Relaxed structures from a DFT study of the reaction N-H* + Sn(NMe2)4 → N-Sn(NMe2)3* + HNMe2 (first ligand exchange) on Si(100)-(2×1), with one NH2 and one H on each dimer, and every NH2 on the same side of the row

They can include metastable forms, forms that only their symmetry keeps from distorting, and reference structures, such as a clean host or a free molecule. Many lattices were held, and may come from another functional. Learned potentials proposed many of the starting structures, and made any amorphous part.

A slab (8 C, 52 H, 8 N, 56 Si and 1 Sn atoms), relaxed in r2SCAN+rVV10 with the first 32 atoms held:
125
Lattice="10.8715 0 0 0 10.8715 0 0 0 30" pbc="T T F"
H 0.806 0.806 6.006
H 6.239 0.804 6
H 1.912 1.912 6.006
H 7.35 1.914 6
H 3.524 3.524 6.006
H 8.957 3.522 6
H 4.63 4.63 6.006
H 10.068 4.632 6
H 0.804 6.239 6
H 6.242 6.242 6.006
H 7.348 7.348 6.006
H 1.914 7.35 6
H 3.522 8.957 6
H 8.959 8.959 6.006
H 4.632 10.068 6
H 10.066 10.066 6.006
Si 0 0 6.928
Si 5.436 0 6.928
Si 2.718 2.718 6.928
Si 8.154 2.718 6.928
Si 0 5.436 6.928
Si 5.436 5.436 6.928
Si 2.718 8.154 6.928
Si 8.154 8.154 6.928
Si 4.077 1.359 8.287
Si 9.513 1.359 8.287
Si 1.359 4.077 8.287
Si 6.795 4.077 8.287
Si 4.077 6.795 8.287
Si 9.513 6.795 8.287
Si 1.359 9.513 8.287
Si 6.795 9.513 8.287
Si 8.131 0.025 9.644
Si 5.463 2.694 9.639
Si 10.847 2.739 9.643
Si 8.175 5.412 9.643
Si 2.696 5.461 9.641
Si 0.023 8.134 9.642
Si 5.413 8.177 9.643
Si 2.738 10.848 9.644
Si 1.356 1.357 10.921
Si 4.085 4.08 10.908
Si 6.793 6.794 10.917
Si 9.513 9.517 10.918
Si 6.796 1.361 11.085
Si 9.508 4.071 11.081
Si 1.36 6.798 11.077
Si 4.077 9.513 11.082
Si 2.736 2.714 12.215
Si 5.44 5.43 12.237
Si 8.16 8.148 12.227
Si 0 10.869 12.247
Si 8.156 2.713 12.495
Si 0.006 5.427 12.465
Si 2.725 8.149 12.48
Si 5.44 10.869 12.48
Si 9.576 1.267 13.749
Si 4.011 1.439 13.719
Si 1.455 4.001 13.688
Si 6.718 4.148 13.736
Si 4.16 6.719 13.725
Si 9.449 6.861 13.706
Si 6.88 9.436 13.714
Si 1.288 9.577 13.726
Si 2.21 0.517 14.922
Si 0.49 2.244 14.931
Si 7.653 5.95 14.928
Si 10.359 8.653 14.924
Si 4.916 3.231 14.951
Si 3.213 4.953 14.972
Si 5.95 7.666 14.962
Si 8.627 10.367 14.997
H 2.636 0.118 16.302
H 5.296 2.839 16.343
H 8.061 5.575 16.316
H 10.753 8.221 16.304
N 10.866 2.836 16.529
H 9.919 3.217 16.531
N 2.851 5.497 16.589
H 2.426 6.416 16.65
N 5.632 8.189 16.602
N 8.055 10.827 16.558
H 5.043 9.012 16.686
H 0.59 3.609 16.83
H 7.449 10.152 17.014
H 8.699 0.381 17.235
H 2.368 4.873 17.235
H 5.268 7.473 17.223
H 0.654 0.311 17.455
H 2.278 1.98 17.685
H 7.126 4.077 17.825
H 7.77 2.444 18.029
H 10.547 9.815 17.999
H 3.503 3.173 18.149
C 0.142 10.756 18.321
C 2.617 2.624 18.501
C 7.735 3.44 18.482
H 8.449 5.998 18.531
N 9.072 3.997 18.605
N 9.984 0.798 18.792
N 1.568 3.566 18.883
H 0.901 10.501 19.082
Sn 10.559 2.74 19.231
C 9.06 5.338 19.164
H 10.071 5.755 19.187
H 2.953 1.975 19.328
H 7.195 3.362 19.444
H 2.873 5.083 19.5
H 8.76 10.145 19.542
C 9.228 0.206 19.891
C 2.055 4.478 19.916
H 8.427 0.878 20.214
H 1.261 5.15 20.246
H 8.647 5.391 20.187
H 2.446 3.965 20.808
H 9.84 10.829 20.773
N 10.509 2.889 21.286
H 8.506 3.502 21.387
H 1.546 2.022 21.465
C 9.267 3.023 22.008
C 0.638 2.184 22.056
H 0.293 1.195 22.409
H 8.857 2.054 22.352
H 9.399 3.648 22.907
H 0.929 2.759 22.951

A slab (8 C, 52 H, 8 N, 56 Si and 1 Sn atoms), relaxed in r2SCAN+rVV10 with the first 32 atoms held:
125
Lattice="10.8715 0 0 0 10.8715 0 0 0 30" pbc="T T F"
H 0.806 0.806 6.006
H 6.239 0.804 6
H 1.912 1.912 6.006
H 7.35 1.914 6
H 3.524 3.524 6.006
H 8.957 3.522 6
H 4.63 4.63 6.006
H 10.068 4.632 6
H 0.804 6.239 6
H 6.242 6.242 6.006
H 7.348 7.348 6.006
H 1.914 7.35 6
H 3.522 8.957 6
H 8.959 8.959 6.006
H 4.632 10.068 6
H 10.066 10.066 6.006
Si 0 0 6.928
Si 5.436 0 6.928
Si 2.718 2.718 6.928
Si 8.154 2.718 6.928
Si 0 5.436 6.928
Si 5.436 5.436 6.928
Si 2.718 8.154 6.928
Si 8.154 8.154 6.928
Si 4.077 1.359 8.287
Si 9.513 1.359 8.287
Si 1.359 4.077 8.287
Si 6.795 4.077 8.287
Si 4.077 6.795 8.287
Si 9.513 6.795 8.287
Si 1.359 9.513 8.287
Si 6.795 9.513 8.287
Si 8.133 0.027 9.642
Si 5.464 2.694 9.642
Si 10.849 2.737 9.644
Si 8.179 5.407 9.643
Si 2.695 5.461 9.638
Si 0.02 8.138 9.646
Si 5.411 8.178 9.639
Si 2.734 10.851 9.646
Si 1.352 1.358 10.931
Si 4.078 4.077 10.905
Si 6.793 6.794 10.908
Si 9.521 9.534 10.926
Si 6.806 1.363 11.085
Si 9.511 4.065 11.084
Si 1.356 6.793 11.074
Si 4.075 9.513 11.077
Si 2.728 2.718 12.224
Si 5.439 5.427 12.223
Si 8.159 8.154 12.21
Si 10.87 0.013 12.279
Si 5.443 0.001 12.468
Si 8.172 2.701 12.509
Si 0.015 5.412 12.467
Si 2.719 8.146 12.47
Si 4.011 1.433 13.706
Si 1.444 3.982 13.72
Si 6.716 4.138 13.717
Si 4.151 6.713 13.705
Si 9.451 6.861 13.675
Si 6.879 9.439 13.699
Si 1.298 9.572 13.731
Si 9.595 1.284 13.812
Si 2.226 0.507 14.921
Si 4.918 3.225 14.936
Si 7.633 5.969 14.868
Si 5.932 7.675 14.93
Si 10.355 8.639 14.909
Si 3.221 4.953 14.972
Si 8.619 10.357 14.994
Si 0.503 2.258 15.052
H 2.712 0.09 16.277
H 5.31 2.828 16.323
H 8.018 5.637 16.27
H 10.739 8.166 16.28
N 0.196 2.973 16.599
H 0.792 3.802 16.62
N 2.911 5.517 16.596
N 5.617 8.17 16.582
N 8.036 10.8 16.563
H 2.465 6.426 16.657
H 5.112 9.046 16.673
H 7.468 10.096 17.025
H 5.144 7.473 17.149
H 0.673 0.223 17.159
H 8.699 0.348 17.225
H 9.364 4.247 17.159
H 2.492 4.893 17.29
H 7.756 2.667 17.55
H 2.633 2.152 17.588
H 7 4.265 17.754
H 10.544 9.776 17.777
N 9.087 4.186 18.144
C 0.205 10.694 18.061
H 3.794 3.333 18.213
C 7.742 3.572 18.164
H 8.346 6.165 18.358
C 2.908 2.734 18.474
H 10.113 5.989 18.457
N 10.143 0.784 18.62
Sn 10.77 2.758 18.716
C 9.158 5.536 18.736
H 1.009 10.404 18.76
N 1.81 3.599 18.882
H 7.459 3.304 19.181
H 3.222 2.027 19.264
H 8.868 10.228 19.466
H 2.957 5.16 19.675
C 9.469 0.225 19.778
H 9.106 5.476 19.821
C 2.195 4.435 20.004
H 8.795 0.955 20.23
H 1.334 4.982 20.391
H 10.162 10.744 20.56
N 10.337 3.126 20.738
H 2.633 3.868 20.842
H 8.382 3.921 20.818
H 1.272 2.087 21.086
C 9.104 3.387 21.434
C 0.374 2.418 21.619
H 8.604 2.469 21.803
H 10.782 1.524 22.071
H 9.288 4.014 22.323
H 0.709 3.06 22.451

A slab (8 C, 52 H, 8 N, 56 Si and 1 Sn atoms), relaxed in r2SCAN+rVV10 with the first 32 atoms held:
125
Lattice="10.8715 0 0 0 10.8715 0 0 0 30" pbc="T T F"
H 0.806 0.806 6.005
H 6.239 0.804 6
H 1.912 1.912 6.005
H 7.35 1.914 6
H 3.524 3.524 6.005
H 8.957 3.522 6
H 4.63 4.63 6.005
H 10.068 4.632 6
H 0.804 6.239 6
H 6.242 6.242 6.005
H 7.348 7.348 6.005
H 1.914 7.35 6
H 3.522 8.957 6
H 8.959 8.959 6.005
H 4.632 10.068 6
H 10.066 10.066 6.005
Si 0 0 6.928
Si 5.436 0 6.928
Si 2.718 2.718 6.928
Si 8.154 2.718 6.928
Si 0 5.436 6.928
Si 5.436 5.436 6.928
Si 2.718 8.154 6.928
Si 8.154 8.154 6.928
Si 4.077 1.359 8.287
Si 9.513 1.359 8.287
Si 1.359 4.077 8.287
Si 6.795 4.077 8.287
Si 4.077 6.795 8.287
Si 9.513 6.795 8.287
Si 1.359 9.513 8.287
Si 6.795 9.513 8.287
Si 8.13 0.023 9.64
Si 5.456 2.696 9.64
Si 10.85 2.741 9.644
Si 8.177 5.415 9.644
Si 2.693 5.459 9.64
Si 0.022 8.128 9.64
Si 5.413 8.178 9.644
Si 2.742 10.85 9.644
Si 1.361 1.36 10.92
Si 4.073 4.077 10.914
Si 6.796 6.798 10.921
Si 9.508 9.507 10.91
Si 6.796 1.362 11.075
Si 9.515 4.078 11.083
Si 1.357 6.792 11.079
Si 4.077 9.512 11.084
Si 2.721 2.72 12.239
Si 5.438 5.428 12.227
Si 8.16 8.153 12.241
Si 0.003 10.856 12.221
Si 5.444 0.002 12.477
Si 8.162 2.709 12.475
Si 0.009 5.428 12.487
Si 2.718 8.144 12.478
Si 9.594 1.265 13.704
Si 4.014 1.436 13.719
Si 1.456 4.011 13.742
Si 6.728 4.147 13.71
Si 4.15 6.71 13.715
Si 9.446 6.864 13.726
Si 6.873 9.445 13.728
Si 1.284 9.576 13.717
Si 2.221 0.497 14.917
Si 0.502 2.213 14.931
Si 4.941 3.229 14.937
Si 7.62 5.965 14.904
Si 5.906 7.677 14.947
Si 10.363 8.663 14.944
Si 3.237 4.955 15.007
Si 8.646 10.374 14.983
H 2.636 0.084 16.292
H 5.376 2.826 16.311
H 7.959 5.612 16.312
H 10.756 8.266 16.334
H 10.511 3.666 16.542
N 5.373 8.171 16.521
N 10.864 2.712 16.552
N 2.92 5.506 16.625
N 8.119 10.726 16.609
H 7.225 0.328 16.683
H 2.443 6.4 16.684
H 10.123 2.119 16.929
H 10.216 5.468 17.118
H 4.868 7.478 17.063
H 6.044 8.66 17.103
H 8.772 0.296 17.256
H 2.496 4.858 17.3
H 2.594 2.106 17.502
H 0.933 0.454 17.649
H 8.211 3.711 17.661
H 10.623 10.065 18.037
H 3.941 3.103 18.068
C 10.223 5.591 18.22
C 0.303 0.054 18.446
C 3.019 2.595 18.382
H 9.58 6.459 18.425
H 0.375 5.85 18.509
C 8.383 4.082 18.688
H 7.729 4.956 18.821
N 10.235 1.066 18.917
N 2.085 3.58 18.909
N 9.758 4.445 18.969
H 3.311 1.816 19.107
H 0.964 10.53 19.237
Sn 0.175 2.931 19.389
H 8.044 3.308 19.384
H 8.774 10.562 19.517
H 3.563 4.867 19.641
C 9.369 0.506 19.952
C 2.685 4.322 20.014
H 8.684 1.262 20.34
H 1.98 5.058 20.414
H 9.92 0.09 20.81
H 3.016 3.686 20.852
N 0.051 2.874 21.431
H 1.087 1.045 21.493
H 10.093 4.782 21.632
C 0.854 1.902 22.136
C 10.661 4.056 22.219
H 1.813 2.313 22.499
H 0.714 4.547 22.578
H 0.32 1.511 23.017
H 10.068 3.803 23.112

A slab (8 C, 52 H, 8 N, 56 Si and 1 Sn atoms), relaxed in r2SCAN+rVV10 with the first 32 atoms held:
125
Lattice="10.8715 0 0 0 10.8715 0 0 0 30" pbc="T T F"
H 0.806 0.806 6.005
H 6.239 0.804 6
H 1.912 1.912 6.005
H 7.35 1.914 6
H 3.524 3.524 6.005
H 8.957 3.522 6
H 4.63 4.63 6.005
H 10.068 4.632 6
H 0.804 6.239 6
H 6.242 6.242 6.005
H 7.348 7.348 6.005
H 1.914 7.35 6
H 3.522 8.957 6
H 8.959 8.959 6.005
H 4.632 10.068 6
H 10.066 10.066 6.005
Si 0 0 6.928
Si 5.436 0 6.928
Si 2.718 2.718 6.928
Si 8.154 2.718 6.928
Si 0 5.436 6.928
Si 5.436 5.436 6.928
Si 2.718 8.154 6.928
Si 8.154 8.154 6.928
Si 4.077 1.359 8.287
Si 9.513 1.359 8.287
Si 1.359 4.077 8.287
Si 6.795 4.077 8.287
Si 4.077 6.795 8.287
Si 9.513 6.795 8.287
Si 1.359 9.513 8.287
Si 6.795 9.513 8.287
Si 8.131 0.022 9.64
Si 5.454 2.696 9.642
Si 10.85 2.742 9.644
Si 8.179 5.414 9.643
Si 2.692 5.458 9.642
Si 0.023 8.125 9.641
Si 5.413 8.178 9.642
Si 2.741 10.852 9.643
Si 1.364 1.364 10.921
Si 4.069 4.076 10.918
Si 6.798 6.798 10.916
Si 9.51 9.506 10.911
Si 6.796 1.361 11.074
Si 9.518 4.082 11.084
Si 1.353 6.786 11.084
Si 4.073 9.511 11.08
Si 5.438 5.433 12.221
Si 8.159 8.152 12.239
Si 0.008 10.857 12.218
Si 2.713 2.726 12.252
Si 8.161 2.716 12.47
Si 0.008 5.425 12.504
Si 2.719 8.138 12.473
Si 5.443 10.87 12.47
Si 9.609 1.285 13.695
Si 4.016 1.432 13.716
Si 6.725 4.151 13.706
Si 4.162 6.718 13.71
Si 9.44 6.869 13.736
Si 6.88 9.453 13.721
Si 1.285 9.572 13.713
Si 1.452 4.01 13.776
Si 2.226 0.487 14.914
Si 4.942 3.226 14.931
Si 7.619 5.957 14.92
Si 5.935 7.679 14.948
Si 10.358 8.672 14.947
Si 0.515 2.195 14.965
Si 3.252 4.966 15.009
Si 8.668 10.405 14.955
H 2.635 0.079 16.296
H 5.391 2.82 16.3
H 7.952 5.594 16.327
H 10.745 8.305 16.348
N 8.35 0.086 16.585
N 0.067 2.581 16.62
N 2.979 5.538 16.621
N 5.615 8.157 16.595
H 7.751 0.903 16.657
H 10.53 3.505 16.72
H 2.546 6.452 16.688
H 5.139 9.043 16.72
H 10.276 1.907 17.001
H 10.331 5.405 17.027
H 5.162 7.455 17.172
H 8.01 10.253 17.231
H 2.573 4.917 17.335
H 2.751 2.249 17.635
H 8.417 3.607 17.639
H 10.717 10.786 17.935
H 4.12 3.256 18.128
C 10.3 5.595 18.121
H 1.465 0.595 18.163
H 9.589 6.425 18.258
H 0.422 5.949 18.41
C 3.202 2.771 18.485
C 0.597 0.203 18.691
C 8.568 3.985 18.669
H 7.836 4.794 18.814
N 9.908 4.465 18.928
N 2.29 3.792 18.984
H 3.5 2.022 19.239
H 0.906 10.152 19.207
H 8.31 3.176 19.361
H 3.811 5.127 19.528
Sn 0.432 3.155 19.632
H 8.959 0.439 19.721
N 0.094 1.158 19.652
C 2.949 4.624 19.989
C 9.814 0.666 20.382
H 2.267 5.397 20.358
H 3.318 4.06 20.861
H 10.07 10.606 20.911
H 9.492 1.396 21.13
H 10.261 5.392 21.402
N 0.234 3.494 21.631
H 1.189 1.696 22.139
C 10.808 4.809 22.148
H 0.842 5.374 22.438
C 0.975 2.68 22.569
H 1.934 3.138 22.872
H 10.177 4.738 23.048
H 0.392 2.522 23.49

A slab (8 C, 52 H, 8 N, 56 Si and 1 Sn atoms), relaxed in r2SCAN+rVV10 with the first 32 atoms held:
125
Lattice="10.8715 0 0 0 10.8715 0 0 0 30" pbc="T T F"
H 0.806 0.806 6.005
H 6.239 0.804 6
H 1.912 1.912 6.005
H 7.35 1.914 6
H 3.524 3.524 6.005
H 8.957 3.522 6
H 4.63 4.63 6.005
H 10.068 4.632 6
H 0.804 6.239 6
H 6.242 6.242 6.005
H 7.348 7.348 6.005
H 1.914 7.35 6
H 3.522 8.957 6
H 8.959 8.959 6.005
H 4.632 10.068 6
H 10.066 10.066 6.005
Si 0 0 6.928
Si 5.436 0 6.928
Si 2.718 2.718 6.928
Si 8.154 2.718 6.928
Si 0 5.436 6.928
Si 5.436 5.436 6.928
Si 2.718 8.154 6.928
Si 8.154 8.154 6.928
Si 4.077 1.359 8.287
Si 9.513 1.359 8.287
Si 1.359 4.077 8.287
Si 6.795 4.077 8.287
Si 4.077 6.795 8.287
Si 9.513 6.795 8.287
Si 1.359 9.513 8.287
Si 6.795 9.513 8.287
Si 8.131 0.023 9.645
Si 5.459 2.693 9.641
Si 10.848 2.741 9.642
Si 8.177 5.413 9.64
Si 2.695 5.46 9.643
Si 0.021 8.131 9.642
Si 5.413 8.177 9.643
Si 2.742 10.849 9.64
Si 1.361 1.358 10.913
Si 4.078 4.075 10.915
Si 6.796 6.793 10.916
Si 9.512 9.511 10.921
Si 6.793 1.359 11.083
Si 9.508 4.076 11.078
Si 1.357 6.797 11.08
Si 4.076 9.514 11.079
Si 2.722 2.714 12.229
Si 5.446 5.425 12.23
Si 8.156 8.146 12.237
Si 0.011 10.865 12.232
Si 8.157 2.713 12.48
Si 0.001 5.429 12.475
Si 2.722 8.152 12.476
Si 5.437 10.866 12.482
Si 9.604 1.287 13.709
Si 4.001 1.43 13.722
Si 1.445 4.008 13.715
Si 6.724 4.142 13.731
Si 4.166 6.725 13.705
Si 9.442 6.86 13.724
Si 6.878 9.438 13.724
Si 1.289 9.58 13.729
Si 2.203 0.513 14.938
Si 4.917 3.227 14.936
Si 7.64 5.945 14.939
Si 10.349 8.668 14.926
Si 0.502 2.244 14.964
Si 3.234 4.958 14.951
Si 5.938 7.667 14.961
Si 8.64 10.41 14.955
H 2.615 0.129 16.325
H 5.269 2.857 16.343
H 8.021 5.569 16.341
H 10.739 8.27 16.319
N 8.159 0.136 16.491
N 0.147 2.825 16.573
H 10.646 3.767 16.611
N 2.929 5.48 16.594
N 5.557 8.156 16.592
H 2.354 6.311 16.682
H 5.234 9.109 16.709
H 8.552 0.995 16.854
H 4.955 7.524 17.11
H 10.476 2.24 17.203
H 2.562 4.767 17.215
H 7.818 10.429 17.26
H 10.695 10.395 17.75
H 7.297 3.217 17.89
H 1.097 0.677 18.204
H 6.741 1.602 18.33
H 7.669 7.917 18.344
H 1.354 9.807 18.413
H 9.308 8.566 18.538
C 0.601 10.606 18.493
C 7.291 2.472 18.699
H 9.428 4.042 18.767
N 8.66 2.107 19.04
C 8.328 8.482 19.017
N 7.754 9.807 19.24
H 5.767 9.137 19.265
H 6.731 2.913 19.542
C 9.414 3.252 19.532
H 10.451 2.969 19.738
N 0.048 10.656 19.834
H 8.453 7.899 19.945
C 6.455 9.718 19.895
H 6.021 10.714 20.034
Sn 8.995 0.356 20.058
H 8.992 3.701 20.447
H 1.542 1.121 20.566
C 1.038 0.172 20.82
H 6.492 9.224 20.882
H 1.819 10.272 20.894
H 0.583 0.289 21.806
H 7.544 2.343 21.828
N 8.72 0.618 22.065
H 6.661 0.976 22.544
C 7.641 1.485 22.499
H 9.652 9.664 22.539
C 8.854 10.316 22.909
H 7.93 9.715 22.974
H 7.85 1.875 23.506
H 9.119 10.615 23.934

A slab (8 C, 52 H, 8 N, 56 Si and 1 Sn atoms), relaxed in r2SCAN+rVV10 with the first 32 atoms held:
125
Lattice="10.8715 0 0 0 10.8715 0 0 0 30" pbc="T T F"
H 0.806 0.806 6.006
H 6.239 0.804 6
H 1.912 1.912 6.006
H 7.35 1.914 6
H 3.524 3.524 6.006
H 8.957 3.522 6
H 4.63 4.63 6.006
H 10.068 4.632 6
H 0.804 6.239 6
H 6.242 6.242 6.006
H 7.348 7.348 6.006
H 1.914 7.35 6
H 3.522 8.957 6
H 8.959 8.959 6.006
H 4.632 10.068 6
H 10.066 10.066 6.006
Si 0 0 6.928
Si 5.436 0 6.928
Si 2.718 2.718 6.928
Si 8.154 2.718 6.928
Si 0 5.436 6.928
Si 5.436 5.436 6.928
Si 2.718 8.154 6.928
Si 8.154 8.154 6.928
Si 4.077 1.359 8.287
Si 9.513 1.359 8.287
Si 1.359 4.077 8.287
Si 6.795 4.077 8.287
Si 4.077 6.795 8.287
Si 9.513 6.795 8.287
Si 1.359 9.513 8.287
Si 6.795 9.513 8.287
Si 8.134 0.024 9.645
Si 5.464 2.695 9.64
Si 10.846 2.74 9.645
Si 8.176 5.409 9.64
Si 2.696 5.46 9.643
Si 0.024 8.135 9.643
Si 5.413 8.176 9.643
Si 2.734 10.849 9.643
Si 1.349 1.353 10.923
Si 4.084 4.078 10.912
Si 6.794 6.786 10.914
Si 9.519 9.519 10.923
Si 6.804 1.366 11.083
Si 9.506 4.074 11.084
Si 1.358 6.797 11.079
Si 4.073 9.513 11.076
Si 2.729 2.71 12.214
Si 5.441 5.43 12.243
Si 8.168 8.134 12.217
Si 10.864 0.005 12.265
Si 8.162 2.714 12.503
Si 0.001 5.429 12.471
Si 2.721 8.15 12.479
Si 5.443 10.869 12.462
Si 4.016 1.431 13.706
Si 1.452 4.005 13.689
Si 6.72 4.147 13.745
Si 4.162 6.731 13.726
Si 9.449 6.866 13.725
Si 6.886 9.433 13.678
Si 1.285 9.572 13.734
Si 9.596 1.299 13.78
Si 2.23 0.5 14.919
Si 4.905 3.228 14.937
Si 3.217 4.954 14.949
Si 7.642 5.957 14.94
Si 10.344 8.674 14.941
Si 0.561 2.239 14.971
Si 5.954 7.686 14.95
Si 8.606 10.39 14.968
H 2.635 0.136 16.318
H 5.233 2.843 16.344
H 8.02 5.607 16.348
H 10.723 8.268 16.336
N 7.929 10.819 16.492
N 0.388 2.798 16.605
N 2.861 5.433 16.592
N 5.65 8.239 16.585
H 10.679 3.617 16.739
H 2.37 6.315 16.69
H 5.066 9.067 16.651
H 7.387 10.107 16.968
H 8.343 0.606 17.149
H 7.46 2.9 17.109
H 2.365 4.727 17.128
H 5.283 7.538 17.22
H 0.263 2.141 17.381
H 0.739 10.416 17.767
H 8.798 3.702 17.943
C 7.863 3.157 18.099
H 6.308 0.992 18.344
H 9.935 10.468 18.326
H 7.148 3.85 18.575
C 0.102 10.592 18.646
H 2.382 1.221 18.745
N 8.091 1.951 18.882
H 0.795 3.967 18.903
H 10.417 5.229 18.996
N 0.33 1.058 19.17
C 6.848 1.295 19.252
H 0.333 9.8 19.38
C 1.702 1.251 19.609
C 0.238 4.607 19.592
H 7.049 0.4 19.847
H 6.17 1.95 19.827
H 1.821 2.221 20.099
H 0.956 5.292 20.067
Sn 9.68 1.973 20.161
H 2.034 0.472 20.317
N 10.443 3.813 20.607
H 8.898 5.234 21.04
C 9.683 4.634 21.531
N 9.123 0.894 21.789
H 0.093 10.759 21.861
H 10.352 5.336 22.048
H 7.288 1.887 22.056
H 9.207 4.013 22.296
C 10.165 0.214 22.533
C 8.035 1.336 22.637
H 9.757 10.189 23.021
H 7.527 0.47 23.088
H 10.618 0.839 23.322
H 8.366 1.985 23.466

A slab (28 H, 4 N and 56 Si atoms), relaxed in r2SCAN+rVV10 with the first 32 atoms held:
88
Lattice="10.8715 0 0 0 10.8715 0 0 0 30" pbc="T T F"
H 0.806 0.806 6.006
H 6.239 0.804 6
H 1.912 1.912 6.006
H 7.35 1.914 6
H 3.524 3.524 6.006
H 8.957 3.522 6
H 4.63 4.63 6.006
H 10.068 4.632 6
H 0.804 6.239 6
H 6.242 6.242 6.006
H 7.348 7.348 6.006
H 1.914 7.35 6
H 3.522 8.957 6
H 8.959 8.959 6.006
H 4.632 10.068 6
H 10.066 10.066 6.006
Si 0 0 6.928
Si 5.436 0 6.928
Si 2.718 2.718 6.928
Si 8.154 2.718 6.928
Si 0 5.436 6.928
Si 5.436 5.436 6.928
Si 2.718 8.154 6.928
Si 8.154 8.154 6.928
Si 4.077 1.359 8.287
Si 9.513 1.359 8.287
Si 1.359 4.077 8.287
Si 6.795 4.077 8.287
Si 4.077 6.795 8.287
Si 9.513 6.795 8.287
Si 1.359 9.513 8.287
Si 6.795 9.513 8.287
Si 8.131 0.023 9.643
Si 5.455 2.696 9.643
Si 10.85 2.741 9.643
Si 8.178 5.413 9.641
Si 2.695 5.458 9.644
Si 0.024 8.128 9.641
Si 5.414 8.177 9.642
Si 2.74 10.852 9.643
Si 1.362 1.364 10.92
Si 4.072 4.074 10.922
Si 6.797 6.795 10.915
Si 9.513 9.509 10.914
Si 6.793 1.361 11.079
Si 9.516 4.079 11.079
Si 1.357 6.791 11.082
Si 4.077 9.513 11.078
Si 5.442 5.431 12.229
Si 8.162 8.146 12.235
Si 0.009 10.862 12.226
Si 2.713 2.722 12.251
Si 8.158 2.718 12.474
Si 0.008 5.423 12.487
Si 2.725 8.146 12.473
Si 5.438 10.869 12.478
Si 9.589 1.276 13.703
Si 4.008 1.429 13.727
Si 6.727 4.149 13.722
Si 4.166 6.725 13.713
Si 9.446 6.86 13.723
Si 6.878 9.44 13.716
Si 1.289 9.573 13.716
Si 1.434 4.002 13.758
Si 2.209 0.498 14.93
Si 4.936 3.222 14.937
Si 7.641 5.947 14.935
Si 10.356 8.667 14.923
Si 0.485 2.186 14.963
Si 3.252 4.947 14.962
Si 5.946 7.671 14.96
Si 8.644 10.392 14.955
H 2.576 0.128 16.336
H 5.3 2.859 16.342
H 8.015 5.567 16.335
H 10.739 8.292 16.322
N 8.138 0.064 16.519
N 10.816 2.425 16.611
N 3.012 5.46 16.617
N 5.628 8.186 16.596
H 10.08 3.109 16.747
H 5.157 9.079 16.692
H 2.347 6.21 16.769
H 8.808 0.623 17.036
H 7.689 10.258 17.123
H 5.163 7.504 17.185
H 0.654 2.561 17.32
H 2.862 4.739 17.311

A slab (6 C, 45 H, 7 N, 56 Si and 1 Sn atoms), relaxed in r2SCAN+rVV10 with the first 32 atoms held:
115
Lattice="10.8715 0 0 0 10.8715 0 0 0 30" pbc="T T F"
H 0.806 0.806 6.005
H 6.239 0.804 6
H 1.912 1.912 6.005
H 7.35 1.914 6
H 3.524 3.524 6.005
H 8.957 3.522 6
H 4.63 4.63 6.005
H 10.068 4.632 6
H 0.804 6.239 6
H 6.242 6.242 6.005
H 7.348 7.348 6.005
H 1.914 7.35 6
H 3.522 8.957 6
H 8.959 8.959 6.005
H 4.632 10.068 6
H 10.066 10.066 6.005
Si 0 0 6.928
Si 5.436 0 6.928
Si 2.718 2.718 6.928
Si 8.154 2.718 6.928
Si 0 5.436 6.928
Si 5.436 5.436 6.928
Si 2.718 8.154 6.928
Si 8.154 8.154 6.928
Si 4.077 1.359 8.287
Si 9.513 1.359 8.287
Si 1.359 4.077 8.287
Si 6.795 4.077 8.287
Si 4.077 6.795 8.287
Si 9.513 6.795 8.287
Si 1.359 9.513 8.287
Si 6.795 9.513 8.287
Si 8.128 0.023 9.642
Si 5.459 2.695 9.637
Si 10.848 2.741 9.644
Si 8.177 5.412 9.642
Si 2.695 5.461 9.642
Si 0.022 8.13 9.638
Si 5.413 8.177 9.646
Si 2.74 10.85 9.643
Si 1.359 1.359 10.92
Si 4.082 4.078 10.91
Si 6.798 6.794 10.92
Si 9.509 9.506 10.911
Si 6.789 1.36 11.079
Si 9.511 4.077 11.082
Si 1.359 6.801 11.078
Si 4.075 9.514 11.084
Si 2.729 2.721 12.226
Si 5.444 5.427 12.234
Si 8.162 8.146 12.238
Si 10.868 10.86 12.224
Si 5.435 0 12.485
Si 8.155 2.706 12.475
Si 0.011 5.434 12.473
Si 2.718 8.155 12.484
Si 9.577 1.261 13.708
Si 3.999 1.437 13.729
Si 1.454 4.012 13.708
Si 6.728 4.141 13.725
Si 4.158 6.716 13.716
Si 9.45 6.86 13.727
Si 6.872 9.433 13.721
Si 1.281 9.592 13.726
Si 2.187 0.53 14.936
Si 0.472 2.244 14.918
Si 4.925 3.23 14.945
Si 7.641 5.947 14.926
Si 10.363 8.664 14.944
Si 3.231 4.955 14.98
Si 5.919 7.668 14.959
Si 8.638 10.356 14.982
H 2.58 0.135 16.318
H 5.308 2.847 16.344
H 8.024 5.561 16.327
H 10.749 8.284 16.344
H 10.065 3.505 16.377
N 10.788 2.795 16.465
N 5.387 8.188 16.526
N 2.946 5.513 16.608
N 8.089 10.639 16.613
H 7.225 0.294 16.687
H 2.42 6.379 16.673
H 4.892 7.5 17.082
H 6.069 8.684 17.09
H 8.749 0.135 17.296
H 2.569 4.859 17.292
H 8.253 2.622 17.729
H 0.056 5.344 17.686
H 3.716 0.885 18.083
H 1.997 9.939 18.143
Sn 0.341 2.391 18.393
C 0.347 5.375 18.74
C 8.244 2.317 18.78
H 3.306 2.458 18.795
H 0.405 10.303 18.835
N 1.749 1.048 18.857
C 3.157 1.378 18.894
H 7.371 1.662 18.923
H 0.992 6.256 18.875
C 1.476 10.5 18.935
N 9.462 1.595 19.117
N 1.073 4.169 19.11
H 10.312 5.545 19.347
H 8.078 3.214 19.401
H 3.61 1.061 19.848
H 1.807 10.089 19.903
C 9.458 1.17 20.508
C 1.481 4.196 20.505
H 8.643 0.452 20.677
H 2.195 5.015 20.672
H 10.398 0.674 20.762
H 1.976 3.26 20.779
H 9.309 2.003 21.216
H 0.638 4.353 21.201
